## hexagonal ScNi4Cu (P-6m2)
r2SCAN results
max. atomic moment: 0.38 Bohr magnetons
Js: 0.19 T
magnitude of the spin polarisation of the Fermi-level density of states: 55 %
energetic preference for ferromagnetism over the lowest-lying alternative ordering: 7 meV per magnetic atom

## NiAs-type ScTe (P63/mmc), (10-11) face
PBE results
surface energy per unit area: 0.7 J m⁻²

## Li2Ba2P (P63/mmc)
r2SCAN results
total magnetic moment per atom: 0.0 Bohr magnetons per atom

## tetragonal Li6WN4 (P42/nmc)
r2SCAN+rVV10 results
V/N: 10 Å³ per atom

## cubic Y2PdCu (Fm-3m), (110) face
PBE results
WF: 3.2 eV

## Na3TaBr2F6 (P-3), (01-13) surface
r2SCAN+rVV10 results
surface energy per unit area: 0.3 J m⁻²

## trigonal C11H9O10 (P-3)
PBE0 results
theoretical energy gap: 6.0 eV

## trigonal Sr2SF2 (P-3m1)
r2SCAN results
enthalpy of formation: -3.5 eV atom⁻¹

## cubic Ta2MoAu (Fm-3m)
r2SCAN+rVV10 results
enthalpy of formation: 0.0 eV atom⁻¹

## orthorhombic AlAsO4 (Cmcm)
r2SCAN results
enthalpy of formation: -2.1 eV atom⁻¹
experiment: AlAsO4 (P3121): formation enthalpy -1431.1 kJ/mol (298.15 K)

## cubic Ba2ZnTeO6 (Fm-3m)
r2SCAN results
total magnetic moment per atom: 0.0 Bohr magnetons per atom

## CoBe2 (I4/mmm), (001) surface, no spin
PBE results
surface energy per unit area: 1.4 J m⁻²

## NbN metal gate on 1.4 nm of HfO2 over 0.7 nm of SiO2 with 1 scandium, 3 nitrogen, 4 tungsten and 4 carbon atoms in the capping, oxygen, contact and second planes respectively
drift-diffusion with the PBEsol/HSE06 barrier results
VGS(th): 0.336 V
channel carrier density ns: 5.86 10¹²/cm²

## hexagonal TmBe3N3 (P63/mmc)
r2SCAN results
ρ: 6.36 g/cm³
decomposition energy ΔEd (compound minus competing phases): 189 meV per atom

## orthorhombic Pt2InSn (Pmmn)
r2SCAN results
V/N: 20 Å³ per atom

## HfO2: monoclinic HfO2 with 4 O added, structure 84009b
PBEsol results
energy relative to the starting structure: -0.19 eV

## C: diamond with 1 S, 2 Si and 1 H added, and 3 C removed, in charge state −1, structure 2de378
PBEsol results
energy relative to the starting structure: -5.84 eV

## LaCuGa3 (I4mm), interstitial H
r2SCAN results
H–host binding energy for a single guest atom: -0.27 eV
volume occupied by a single inserted H atom: 3.2 Å^3
change in total magnetic moment of the cell on adding one H atom: 0.00 Bohr magnetons

## monoclinic VTcO6 (C2)
r2SCAN+rVV10 results
total magnetic moment per atom: 0.0 Bohr magnetons per atom

## orthorhombic ordered CsSe0.5S0.5 (Imm2)
r2SCAN+rVV10 results
total magnetic moment per atom: 0.0 Bohr magnetons per atom

## tetragonal RbGaO2 (I-42d)
r2SCAN results
total magnetic moment per atom: 0.0 Bohr magnetons per atom

## orthorhombic YRuGe (Pnma), (101) face
learned potential, on a structure that it relaxed and DFT didn't results
ΔE_ads of N* (MLFF energy, MLFF-optimised geometry): -0.69 eV

## hexagonal Cs2SnBr6 (P63mc)
r2SCAN+rVV10 results
enthalpy of formation: -1.4 eV atom⁻¹

## tetragonal ThRh2B2C (I4/mmm), (001) face
r2SCAN results
surface energy per unit area: 1.9 J m⁻²